DFT results

Ag10SbPS8 (Cm, no. 8), neutral interstitial Cu, 40 atoms per supercell, pure elements as reference / PBEsol / E_f: 0.8 eV
NbW3Te8 (Pm, no. 6), neutral Te vacancy defect (site 3 of 8), 24 atoms per supercell, pure elements as reference / r2SCAN+D3(BJ) / E_f: 3.0 eV
RuPtO4 (Cmmm, no. 65), neutral O vacancy defect (next to 1 Pt and 2 Ru), 24 atoms per supercell, pure elements as reference / MACE-MPA-0 (machine-learned potential) / E_f: 2.8 eV
CdHg2SeTe2 (P3m1), neutral Se-on-Te antisite (next to 1 Cd and 3 Hg), 24-atom cell, from the pure elements / revPBE+D3(BJ) (remark: doubtful: it includes the strain energy of another functional's geometry) / E_f: -0.2 eV
Li2AuAlAs2 (R3m, no. 160), neutral Au antisite on the Al site, 24 atoms per supercell, pure elements as reference / r²SCAN (remark: doubtful: it includes the strain energy of another functional's geometry) / E_f: 0.4 eV
BiSb3SeTe5 (Cm), neutral Li interstitial, 30-atom cell, from the pure elements / r2SCAN+rVV10 (remark: doubtful: it includes the strain energy of another functional's geometry) / E_f: -0.7 eV
W2SSeTe2 (P3m1, no. 156), neutral W vacancy defect (next to 3 S and 3 Te), 24 atoms per supercell, pure elements as reference / r²SCAN (remark: doubtful: it includes the strain energy of another functional's geometry) / E_f: 3.2 eV
Ba3HfTi2O9 (Cmm2, no. 35), neutral O vacancy defect (next to 2 Hf), 30 atoms per supercell, pure elements as reference / r²SCAN (remark: doubtful: it includes the strain energy of another functional's geometry) / E_f: 7.2 eV
ZB GaAs, neutral Ga antisite on the As site, 54-atom supercell, As-rich conditions / PBE / E_f: 2.6 eV
Sb2Se3 (Pnma), neutral Se-on-Sb antisite (6-fold site), 40-atom cell, Se-rich / PBE+D3(BJ) / E_f: 0.8 eV
CoNi3Si8 (Pm-3m), neutral Si-on-Ni antisite, 24-atom cell, from the pure elements / SevenNet-l3i5 (machine-learned potential) / E_f: 2.6 eV
chalcopyrite AgInSe2 (I-42d), neutral In vacancy, 32-atom cell, from the pure elements / r²SCAN / E_f: 4.0 eV
Zr2InC MAX phase (P63/mmc, no. 194), neutral C vacancy defect, 32 atoms per supercell, pure elements as reference / PET-OMAD-S (machine-learned potential) / E_f: 3.1 eV
Ga2AlInO6 (R3), neutral H interstitial, 40-atom cell, from the pure elements / PET-MAD-S 1.6 (machine-learned potential) / E_f: 0.8 eV
Ni2ZnGe (Fm-3m, no. 225), neutral Ge vacancy defect, 32 atoms per supercell, pure elements as reference / r²SCAN (remark: doubtful: it includes the strain energy of another functional's geometry) / E_f: 1.4 eV
Cu2GaAlO4 (P-3m1, no. 164), neutral Cu vacancy defect, 32 atoms per supercell, pure elements as reference / MACE-MPA-0 (machine-learned potential) / E_f: 0.7 eV